Formula & Symmetry & Case & Functional & Density of states within about 0.2 eV of the Fermi energy [states/eV per atom] \\
\hline
Ni$_{3}$P$_{2}$ & P$\bar{4}$m2 & using the Rh$_{3}$P$_{2}$ cell parameters & MS0 & 0.702 \\